Simulation summary

crystal & symmetry & functional & result \\
\hline
AlMo4Se8 & F-43m & r2SCAN meta-GGA & Bader partial charge averaged over Al sites 2.20 e; Bader partial charge averaged over Mo sites 1.05 e; Bader partial charge averaged over Se sites -0.80 e \\
ordered RbI$_{0.6}$Br$_{0.4}$ & C2/m, No. 12 & r²SCAN+rVV10 & Bader partial charge averaged over Rb sites 0.83 e; Bader partial charge averaged over I sites -0.82 e; Bader partial charge averaged over Br sites -0.85 e \\
As2 Fe1 Hf3 Sc3 & P$\bar{6}$2m, No. 189 & r2SCAN meta-GGA & Bader partial charge averaged over Sc sites 1.43 e; Bader partial charge averaged over Hf sites 0.72 e; Bader partial charge averaged over Fe sites -2.48 e; Bader partial charge averaged over As sites -1.98 e \\
Mg1 Rh2 Zn8 & C2/m, No. 12 & r2SCAN meta-GGA & Bader partial charge averaged over Mg sites 1.58 e; Bader partial charge averaged over Rh sites -0.87 e; Bader partial charge averaged over Zn sites 0.02 e \\
Sc2 Y3 & R$\bar{3}$m, No. 166 & r2SCAN meta-GGA & Bader partial charge averaged over Y sites 0.18 e; Bader partial charge averaged over Sc sites -0.06 e \\
Au2 Zn9 Zr3 & Immm, No. 71 & r2SCAN meta-GGA & Bader partial charge averaged over Zr sites 1.52 e; Bader partial charge averaged over Au sites -1.10 e; Bader partial charge averaged over Zn sites -0.26 e \\
Ba1 Co2 In9 & P6/mmm, No. 191 & r2SCAN meta-GGA & Bader partial charge averaged over Ba sites 1.28 e; Bader partial charge averaged over Co sites -0.55 e; Bader partial charge averaged over In sites -0.02 e \\
Mg2 Pd3 Zr2 & R3m, No. 160 & r2SCAN meta-GGA & Bader partial charge averaged over Mg sites 1.51 e; Bader partial charge averaged over Zr sites 1.56 e; Bader partial charge averaged over Pd sites -2.05 e \\
I6 In1 K2 Na1 & R3, No. 146 & r²SCAN+rVV10 & Bader partial charge averaged over K sites 0.85 e; Bader partial charge averaged over Na sites 0.86 e; Bader partial charge averaged over In sites 1.26 e; Bader partial charge averaged over I sites -0.64 e \\
F4 Fr1 Hg1 & C2/c, No. 15 & r2SCAN meta-GGA & Bader partial charge averaged over Fr sites 0.96 e; Bader partial charge averaged over Hg sites 1.60 e; Bader partial charge averaged over F sites -0.64 e \\
NaAg2InF6 & P21/c & r2SCAN meta-GGA & Bader partial charge averaged over Na sites 0.91 e; Bader partial charge averaged over Ag sites 0.79 e; Bader partial charge averaged over In sites 2.18 e; Bader partial charge averaged over F sites -0.78 e \\
Bi2MgMnS4Br2 & C2/m & r2SCAN meta-GGA & Bader partial charge averaged over Bi sites 1.37 e; Bader partial charge averaged over Mg sites 1.71 e; Bader partial charge averaged over Mn sites 1.30 e; Bader partial charge averaged over S sites -1.03 e; Bader partial charge averaged over Br sites -0.81 e \\
Br1 I3 Pu1 & Imma, No. 74 & r²SCAN+rVV10 & Bader partial charge averaged over Pu sites 1.86 e; Bader partial charge averaged over I sites -0.43 e; Bader partial charge averaged over Br sites -0.59 e \\
Mg2 Sr2 Zn15 & R$\bar{3}$m, No. 166 & r2SCAN meta-GGA & Bader partial charge averaged over Sr sites 1.29 e; Bader partial charge averaged over Mg sites 1.49 e; Bader partial charge averaged over Zn sites -0.37 e \\
Cd1 H1 K2 S4 Sb1 & P$\bar{1}$, No. 2 & r²SCAN+rVV10 & Bader partial charge averaged over K sites 0.84 e; Bader partial charge averaged over Cd sites 0.89 e; Bader partial charge averaged over Sb sites 1.15 e; Bader partial charge averaged over H sites -0.05 e; Bader partial charge averaged over S sites -0.91 e \\
Ir3 Sn5 Y2 & Cmc2$_1$, No. 36 & r2SCAN meta-GGA & Bader partial charge averaged over Y sites 1.70 e; Bader partial charge averaged over Ir sites -1.62 e; Bader partial charge averaged over Sn sites 0.29 e \\
Cl1 P1 Ra2 & R$\bar{3}$m, No. 166 & r²SCAN+rVV10 & Bader partial charge averaged over Ra sites 1.41 e; Bader partial charge averaged over P sites -1.94 e; Bader partial charge averaged over Cl sites -0.89 e \\
Bi1 Cl6 Na1 Sn1 & P$\bar{3}$1c, No. 163 & r²SCAN+rVV10 & Bader partial charge averaged over Na sites 0.88 e; Bader partial charge averaged over Bi sites 1.76 e; Bader partial charge averaged over Sn sites 1.40 e; Bader partial charge averaged over Cl sites -0.67 e \\
B1 Ta1 Ti2 & Cmcm, No. 63 & r2SCAN meta-GGA & Bader partial charge averaged over Ti sites 1.12 e; Bader partial charge averaged over Ta sites -0.29 e; Bader partial charge averaged over B sites -1.96 e \\
Cl8 Fe2 Hg1 & C2/m, No. 12 & r²SCAN+U+rVV10 & Bader partial charge averaged over Hg sites 0.97 e; Bader partial charge averaged over Fe sites 1.60 e; Bader partial charge averaged over Cl sites -0.52 e \\
ScIr4ZnGa2 & P4/mmm & r2SCAN meta-GGA & Bader partial charge averaged over Sc sites 1.61 e; Bader partial charge averaged over Ir sites -0.94 e; Bader partial charge averaged over Zn sites 0.62 e; Bader partial charge averaged over Ga sites 0.77 e \\
Cu2AuSnSe4 & I-42m & r2SCAN meta-GGA & Bader partial charge averaged over Cu sites 0.46 e; Bader partial charge averaged over Au sites 0.05 e; Bader partial charge averaged over Sn sites 1.19 e; Bader partial charge averaged over Se sites -0.54 e \\
Co4 Sc1 Si2 & P4$_2$/mnm, No. 136 & r2SCAN meta-GGA & Bader partial charge averaged over Sc sites 1.59 e; Bader partial charge averaged over Co sites -0.25 e; Bader partial charge averaged over Si sites -0.29 e \\
Cs2 Sc2 Se6 Zr1 & C2/m, No. 12 & r²SCAN+rVV10 & Bader partial charge averaged over Cs sites 0.80 e; Bader partial charge averaged over Sc sites 1.81 e; Bader partial charge averaged over Zr sites 2.09 e; Bader partial charge averaged over Se sites -1.22 e \\
Na2InVCl6 & P1 & r²SCAN+U+rVV10 & Bader partial charge averaged over Na sites 0.88 e; Bader partial charge averaged over In sites 0.83 e; Bader partial charge averaged over V sites 1.78 e; Bader partial charge averaged over Cl sites -0.73 e \\
Cl6 K1 Li2 U1 & C2/c, No. 15 & r²SCAN+U & Bader partial charge averaged over K sites 0.87 e; Bader partial charge averaged over Li sites 0.91 e; Bader partial charge averaged over U sites 2.14 e; Bader partial charge averaged over Cl sites -0.80 e \\
Sc4RuCu2 & R-3m & r2SCAN meta-GGA & Bader partial charge averaged over Sc sites 1.41 e; Bader partial charge averaged over Ru sites -1.96 e; Bader partial charge averaged over Cu sites -1.85 e \\
Fe1 P2 Zr6 & P$\bar{6}$2m, No. 189 & r2SCAN meta-GGA & Bader partial charge averaged over Zr sites 0.99 e; Bader partial charge averaged over Fe sites -1.98 e; Bader partial charge averaged over P sites -1.98 e \\
As1 Ba2 Co4 Ge3 & Amm2, No. 38 & r2SCAN meta-GGA & Bader partial charge averaged over Ba sites 1.29 e; Bader partial charge averaged over Co sites 0.00 e; Bader partial charge averaged over Ge sites -0.58 e; Bader partial charge averaged over As sites -0.83 e \\
UScTc2 & P4/mmm & r2SCAN meta-GGA & Bader partial charge averaged over U sites 0.69 e; Bader partial charge averaged over Sc sites 1.48 e; Bader partial charge averaged over Tc sites -1.09 e \\
Cu3Au-type Mg$_3$In & - & r2SCAN meta-GGA & Bader partial charge averaged over Mg sites 1.13 e; Bader partial charge averaged over In sites -3.38 e \\
Pt7 Sc3 Si4 & C2/m, No. 12 & r2SCAN meta-GGA & Bader partial charge averaged over Sc sites 1.69 e; Bader partial charge averaged over Pt sites -1.29 e; Bader partial charge averaged over Si sites 0.99 e \\